Calculated properties

When In₂Ca₃O₆ (I4/mmm, no. 139) (cell parameters taken from Sr₃In₂O₆) is calculated with DFT (r2SCAN), the strong-absorption onset (α = 10 μm⁻¹) is 3.893 eV, the R(589 nm) is 13.16 %, the refractive index at a wavelength of 589 nm is 2.138, the Im(ñ) at 589 nm is 0.003, the refractive index at a wavelength of 193 nm is 2.150 and the Im(ñ) at 193 nm is 1.058.

When Pb₃SiO (Pm-3m, no. 221) is calculated with DFT-PBEsol, the average DOS within approximately ±0.2 eV of the Fermi level is 0.222 states/eV per atom.

We ran DFT-PBEsol on Fe₅B₂Si (I4/mcm, no. 140) and found that its formation energy is -0.40 eV atom⁻¹.

We ran DFT (r2SCAN) on PbSr₃H₂ (Cmcm, no. 63) (cell parameters taken from Ca₃PbH₂) and found that its Debye temperature ΘD from the average sound velocity is 242.6 K.

When Cu₃NiRuCo₂ (Fmm2, no. 42) (ordered, space group I4mm, 0% unlike pairs) is calculated with DFT-PBEsol, the magnetic moment is 0.45 μB/atom.

When SbNiF₆ (R-3, no. 148) (at p = 3 GPa) is calculated with BLYP+SOC, the average DOS within approximately ±0.2 eV of the Fermi level is 0.293 states/eV per atom, the largest local magnetic moment (spin contribution) is 1.483 μ_B and the maximum absolute site-resolved orbital moment m_orb is 0.125 μ_B.

We ran r2SCAN+rVV10 on a sheet of VI3 (remark: doubtful: the cells may be in different spin or electronic states, so their differences needn't come from the stated change) and found that its largest local magnetic moment (spin contribution) is 2.113 μ_B.

We ran BEEF-vdW on InAlAu₁₀Mn₂ (I4/mmm, no. 139) (non-spin-polarized) and found that its volume is 18.9 Å³/atom.

We ran DFT-PBEsol on MgFe₂MnN (P4/mmm, no. 123) (biaxial ε∥ = +1%, (001) plane) and found that its strain along the (001) plane normal is -0.553 %.

We ran DFT-PBEsol on AuCuAg₁₂ (Cmmm, no. 65) (-0.5% [100] uniaxial strain) and found that its computed energy gap is 0.00 eV.

When PtCo₄WNb₂ (Pmmm, no. 47) is calculated with DFT-PBEsol, the average DOS within approximately ±0.2 eV of the Fermi level is 0.838 states/eV per atom.

When ZnAgCaSi₂ (I-4m2, no. 119) is calculated with HISS, the average DOS within approximately ±0.2 eV of the Fermi level is 0.144 states/eV per atom, the modulus of rigidity (Hill average) is 53.08 GPa, the isotropic Young's modulus in the Voigt–Reuss–Hill (VRH) scheme is 130.4 GPa, the elastic stiffness constant C11 is 146.2 GPa, the elastic stiffness constant C12 is 35.77 GPa and the elastic stiffness constant C13 is 48.23 GPa.

We ran PET-OMat-S+D3(BJ) (machine-learned potential) on In₆TeSe₂S₃ (P3m1, no. 156) (-2% [11-20] uniaxial strain) and found that its strain energy is 2.115 meV per atom and its uniaxial stress (tension positive) is -1.187 GPa.

When Fe₅B₂Ga (I4/mcm, no. 140) is calculated with PBEsol+DMFT, the max. long-lived d moment (PM state) is 1.137 μ_B, the largest instantaneous d-shell moment m_inst is 2.015 μ_B and the mass enhancement m*/m is 2.630.

We ran hybrid DFT (HSE06) on Cu2SnP2 (P-3m1) (remark: doubtful: it includes the strain energy of another functional's geometry) and found that its formation energy is 0.03 eV atom⁻¹.

When NiZnCe₂N (P4/mmm, no. 123) is calculated with DFT (r2SCAN), the bulk modulus K is 100 GPa.